At the DFT (r2SCAN) level, Y substituting for Ta in amorphous Ru₅₀Ta₅₀ (mean across local environments, one per site) (remark: not checked against measurements; a learned potential made the glass; only 1 site gave a value; sites were chosen for an easy hop of the host's atom) shows a binding energy to a neighbouring Ta vacancy (positive if they attract) of 0.46 eV and a barrier to hop into a neighbouring Ta vacancy of 0.46 eV.
At the DFT (r2SCAN) level, a Ga atom (neighbours O at 1.89, 1.90, 1.92, 1.95 and 1.95 Å; nearest metal Zn at 2.72 Å) in amorphous InGaZnO4 of low density (5.53 g/cm³) (defect-free, quenched sample 7) (remark: not checked against measurements; a learned potential made the glass) shows an initial-state Ga 1s binding-energy shift (relative to its element's mean in the defect-free film) of -0.10 eV.
According to scalar-relativistic r2SCAN, the H–Sn pair (neutral atoms, isolated) (lowest electronic state found, unrestricted calculation) has an expectation value of S² (0.05 Å apart) of 3.75, an expectation value of S² (0.07 Å apart) of 3.75, an expectation value of S² (0.1 Å apart) of 3.75, an expectation value of S² (0.125 Å apart) of 3.75, an expectation value of S² (0.15 Å apart) of 3.75 and an expectation value of S² (0.2 Å apart) of 3.75.
At the DFT (r2SCAN) level, polar orthorhombic ZrO₂ with Si substituting for 6.25% of the cations (0% biaxially strained (111) film, disorder represented by a single Zr₃₀Si₂O₆₄ SQS, concerted polarization flip, polar and spacer layers exchanging roles) (remark: not checked against measurements) shows a switching barrier of 17.1 meV per formula unit, an energy of the reversed state relative to the start, with the dopants left in place of 0.0 meV per formula unit and a spontaneous polarization (half the charge switched along c) of 38.4 μC/cm².
According to B3LYP-D4/C-PCM, the intermediate in the aqueous cleavage of the Si-N bond of Si(CH3)(OH)2-NHSiH3 (a cluster model of SiCN) by water (3 further explicit waters, in pure water, associative path; at this point: adduct) has a Si-N distance (bond to the leaving group) of 2.003 Å.
At the r2SCAN+rVV10 level, a parallel bilayer of InSe midway between AbbA BccB and AbbA CaaC stacking (at +4% biaxial strain, sites lettered from the bottom, anions in capitals) (remark: not checked against measurements) shows an energy relative to AbbA BccB stacking of 25.70 meV per unit cell and an interlayer spacing between the facing atomic planes of 3.193 Å.
At the a mean-field microkinetic model on optB88-vdW//rev-vdW-DF2 (worse than guessing on published processes) level, thermal ALD of TiAl on Al-terminated γ-TiAl(110) from TiCl4, then Al(N(CH3)2)3, then H2 (doses: 10 Pa for 2 s then 100 Pa for 10 s then 100 Pa for 10 s, with 5 s purges) (remark: this model missed its lab check; saturation is unsure, as dense layers rebuild the surface; no growth of TiAl, with solid TiC favoured; that may be false, as this functional puts deposition too far uphill) shows a net Al growth per cycle (200 °C) of 0.00 atoms/nm² and a net Ti growth per cycle (200 °C) of 0.00 atoms/nm².
According to LDA on r2SCAN geometries, the intrinsic I_2 fault on the (0001) plane in silicon carbide (P6₃mc) has a step in an electron's potential energy across the fault (going towards the cation face) of -0.251 eV.
According to rev-vdW-DF2//r2SCAN+rVV10, the reaction Zr* + 4 Hacac(g) → Zr vacancy holding 4 H + Zr(acac)4(g) at a top Zr atom (originally bonded to 6 O) on clean (1̄11)-oriented slab of monoclinic ZrO₂ (1.33 nm^2 surface supercell) (remark: r2SCAN+rVV10 missed its lab check on which materials etch) has an overall reaction energy per atom removed of -1.99 eV.
At the scalar-relativistic r2SCAN level, an isolated pair of neutral Te and Ir atoms (lowest electronic state found, the interaction energy over the bare nuclei's repulsion) (remark: not checked against measurements; lacks spin-orbit coupling, which matters here) shows a screening function (1.2 Å apart) of 0.00274, a screening function (1.3 Å apart) of 0.00190, a screening function (1.4 Å apart) of 0.00129, a screening function (1.5 Å apart) of 0.000842, a screening function (1.6 Å apart) of 0.000524 and a screening function (1.8 Å apart) of 0.000142.
At the DLPNO-CCSD(T)/CBS//B3LYP-D4 plus ωB97M-V/SMD solvation level, Si-C bond scission in Si(OH)₃-CH₃ (low-k SiCOH cluster model) by aqueous F⁻ in the presence of NH₄⁺ (microsolvated by 3 additional H2O, c(preassociated etchant) = 1 mol/L, associative path) (remark: this method missed its lab check) shows a Gibbs energy barrier at 25 °C (largest rise from the reactants or any minimum reached first) of 167.4 kJ/mol and a log10 of the Eyring rate per bond in s⁻¹ (25 °C, 1 mol/L of preassociated etchant) of -16.5.
According to r2SCAN+rVV10, adsorbed SiF₂ on an unsupported MoS₂ monolayer (non-dissociative adsorption, θ = 0.72 nm⁻²) (remark: not checked against measurements) has an adsorption energy (negative if bound) of -0.36 eV.
At the DFT (r2SCAN) level, a C-on-Al substitution in 2H-aluminum nitride (q = +1) shows a Bader charge of N (mean over 4 atoms 1.6 Å from the defect's centre) of -1.86 e, a Bader charge of Al (mean over 6 atoms 3.0 Å from the defect's centre) of 2.39 e and a Bader charge of Al (mean over 6 atoms 3.1 Å from the defect's centre) of 2.39 e.
At the rev-vdW-DF2 level, TaF₅ adsorbed on the bare (111) facet of Rh (non-dissociative adsorption, θ = 1.01 nm⁻²) shows a shortest bond from adsorbate Ta to surface Rh of 2.73 Å.
At the PBEsol on rescaled r2SCAN geometries level, N bound to the Si vacancy in nickel monosilicide (Pnma) (2 Si and 2 Ni around N, one Ni hop giving V_Ni + Ni_Si, vacancy E_f included, relative to N in N₂(g) and removed Si in its elemental phase) (remark: not checked against measurements) shows a solution energy (without zero-point energy) of 3.06 eV and a solution energy (with zero-point energy from r2SCAN) of 3.11 eV.
At the DFT (r2SCAN) level, an As-on-Si substitution in beta-silicon nitride (q = -3) shows a Bader charge of Si (one atom 3.9 Å from the defect's centre) of 3.07 e.
At the transition-state theory on r2SCAN+rVV10 level, the reaction Ru(tmm)(CO)3 → Ru(tmm)(CO)2* + CO* (Ru(tmm)(CO)3 = tricarbonyl(trimethylenemethane)ruthenium) at a full inhibitor layer of butanethiol (bound by BuSH → C4H9S* + ½ H2; 5.6 per nm²), less one molecule per cell, on clean TiN(100) (at a gas pressure of 10 Pa, in a 1.78 nm² simulation cell) (remark: not checked against measurements; a structure isn't fully relaxed; an upper limit; from a constrained structure, not a true saddle; the inhibitors move aside, over an unknown barrier; the reference layer relaxed to a lower form; the true top may be higher; with estimated vibrations) shows a Arrhenius activation energy of the reaction from the adsorbed state (250 °C) of 2.56 eV, a log10 of the prefactor of the reaction from the adsorbed state in s⁻¹ (250 °C) of 11.3, a log10 of the rate constant of the reaction from the adsorbed state in s⁻¹ (250 °C) of -13.4 and a log10 of the reaction probability per collision (250 °C) of -27.7.
At the DFT (r2SCAN) level, a Cu-on-Ta substitution in TaTiN₂ (I4₁/amd) (ordered phase of the alloy) shows a Bader charge of Cu of 0.73 e, a magnetic moment of Cu of 0.0 μB, a relaxation volume of 0.3 Å³ and a shortest Cu-N distance of 2.08 Å.
At the PBEsol on rescaled r2SCAN geometries level, a suspended (111)-oriented film, 2.45 nm in thickness, of cobalt disilicide (Fm3̄m) (24 atomic planes, both surfaces ending in Si 0.77 Å above the adjacent Co plane as cut) shows a density of states at the Fermi level of 0.461 states/(eV atom).
At the transition-state theory on HSE06-D3(BJ)//r2SCAN+rVV10 level, the etch step (*Si)2SiBr2 → the surface without it + SiBr2(g) (SiBr2 leaving; once the site has reacted with 1 HBr) on (2×1)-reconstructed Si(100) carrying one Br on every dimer atom (1.18 nm^2 surface supercell) (remark: r2SCAN+rVV10 missed its lab check on barriers; includes the strain of a crowded layer; the products lie above the transition state) shows a log10 of the rate constant of crossing the barrier in s⁻¹ (25 °C) of -18.7, a log10 of the rate constant of crossing the barrier in s⁻¹ (250 °C) of -4.6 and a log10 of the rate constant of crossing the barrier in s⁻¹ (600 °C) of 2.9.
According to PBEsol + transition-state theory with r2SCAN vibrations, the Sc adatom on Al-terminated L12 Al3Sc(110) (without reconstruction, thermodynamically most stable termination) (remark: the same calculation in r2SCAN missed its lab check on pure metals' adatoms; its lowest form is Sc on Al's site plus Al adatom) has a log10 of the defect's own diffusion coefficient in cm²/s at 300 °C (across [001]) of -10.3, a log10 of the surface mass-transport diffusivity δD in cm³/s at 100 °C (across [001], stoichiometric crystal) of -32.7, a log10 of the surface mass-transport diffusivity δD in cm³/s at 300 °C (across [001], stoichiometric crystal) of -24.5 and a log10 of the surface mass-transport diffusivity δD in cm³/s at 400 °C (across [001], stoichiometric crystal) of -22.2.
According to HSE06 (relaxed in HSE06), one N atom replacing one O atom in amorphous In-Ga-Zn oxide (In:Ga:Zn atomic ratio 3:2:1) (O site, d(O–Ga) = 1.88, 1.89 Å and d(O–In) = 2.25, 2.29 Å in the pristine structure) (remark: a learned potential made the glass; not checked against measurements, and a related check on crystals missed; the RPA puts such levels lower in energy; one site in one model) has a transition level below conduction band (+1/-1) of 0.85 eV.
According to ωB97M-V//ωB97X-D3(BJ), the gas-phase dissociative electron attachment e⁻ + Co(EtCp)H → CoH⁻ + EtCp (remark: not checked against measurements; a ground state's spin is unsure) has a thermochemical threshold energy at 0 K of 2.64 eV.
According to HISS, a peroxide defect formed by hole self-trapping (charge state +2) in amorphous In-Ga-Zn-O (In:Ga:Zn = 1:1:2) (on atoms up to a few Å from an O site at the VB top, whose original bonds to Zn measured 1.88, 1.90 and 1.91 Å, Fermi level at the CB bottom, compared with the defect-free film) (remark: a learned potential made the glass; not checked against measurements, and a related check on crystals missed; one site in one model; includes a lasting rearrangement of the glass) has a formation energy (charge +2) of 4.62 eV.
At the PBE0-D3(BJ)//ωB97X-D3(BJ) level, the gas-phase reaction WF6 + C6H5OH → W(OC6H5)F5 + HF (second reactant: a molecular model of a phenolic hydroxyl; surface modeled: an oxidised carbon mask, or a resist) (remark: not checked against measurements) shows an activation enthalpy at 298 K (from separated reactants, singlet path) of 68.7 kJ/mol.
According to r2SCAN+rVV10, orthorhombic Pca2_1 Hf₀.₅Zr₀.₅O₂ with Gd and Ga on 3.12% and 3.12% of the cation sites and compensating V_O on 1.56% of the O sites (stress-free, one SQS (Hf₁₅Zr₁₅GdGaO₆₃), homogeneous switching, polar layers become spacers and spacers become polar) (remark: not checked against measurements) has a switching barrier of 41.4 meV per formula unit, an energy of the reversed state relative to the start, with the dopants left in place of 12.2 meV per formula unit and a spontaneous polarization (half the charge switched along c) of 48.1 μC/cm².
According to DFT (r2SCAN), Ru on the Al site at the (112)[11̄0] symmetric tilt grain boundary in θ-CuAl₂ (one solute per 0.83 nm² of GB, occupying the Al site that is most compressed) (remark: not checked against measurements; a lower, rearranged form isn't counted) has a segregation energy from a substitutional site in bulk CuAl2 (negative if bound) of -0.79 eV.
At the DFT (r2SCAN) level, a Si-on-Zn substitution paired with a Sn-on-Zn substitution in zincite (zinc oxide) (q = +2) (remark: such values missed their lab check) shows an initial-state O 1s binding-energy shift from the perfect crystal (one atom 1.3 Å from the defect's centre) of 0.95 eV, an initial-state O 1s binding-energy shift from the perfect crystal (one atom 1.9 Å from the defect's centre) of 1.78 eV, an initial-state O 1s binding-energy shift from the perfect crystal (mean over 2 atoms 2.7 Å from the defect's centre) of 1.22 eV, an initial-state O 1s binding-energy shift from the perfect crystal (mean over 2 atoms 2.9 Å from the defect's centre) of 1.62 eV, an initial-state O 1s binding-energy shift from the perfect crystal (one atom 3.7 Å from the defect's centre) of 0.84 eV and an initial-state O 1s binding-energy shift from the perfect crystal (one atom 4.7 Å from the defect's centre) of 0.76 eV.
At the ωB97X-D3(BJ) level, gaseous PbH2⁻ (doublet, anion of: lead dihydride) shows a harmonic wavenumber (mode 1 of 3 in ascending order) of 712 cm-1, a harmonic wavenumber (mode 2 of 3 in ascending order) of 1457 cm-1 and a harmonic wavenumber (mode 3 of 3 in ascending order) of 1459 cm-1.
According to B2GP-PLYP-D3(BJ)//ωB97X-D3(BJ), electron-impact cracking of LaCl₃(OH₂) gas to LaCl₃⁺ + H₂O + 2e⁻ (remark: not checked against measurements) has a thermochemical threshold energy at 0 K of 11.15 eV.
At the r2SCAN + Boltzmann transport with a constant mean free path level, L12 Cu3Au (Pm-3m) (r2SCAN structure) (remark: this method missed its lab check; the mean Hall coefficient's sign depends on the scattering that is assumed; the bands' parts of the mean Hall coefficient nearly cancel, so unequal scattering could change even its sign) shows an ordinary weak-field Hall coefficient at 295 K (negative if electron-like) of -0.023 ×10⁻¹⁰ m³/C.
At the DFT (r2SCAN) level, a Zn atom (neighbours O at 1.91, 1.97, 2.00 and 2.31 Å; nearest metal Ga at 2.82 Å; 2.06 Å from the defect) at an O vacancy (charge +1; the missing O was bonded to 2 Ga and 1 Zn; nearest metals Ga at 1.8 Å, Ga at 1.8 Å, Zn at 2.1 Å, Ga at 2.9 Å and Zn at 3.5 Å) in In-Ga-Zn oxide (amorphous, 1:3:2 metal atomic ratio) (remark: a learned potential made the glass; this form is never the stable one in HSE06) shows a net s spin on the atom (in its PAW sphere) of -0.002 electrons, a net p spin on the atom (in its PAW sphere) of 0.010 electrons and a net d spin on the atom (in its PAW sphere) of 0.015 electrons.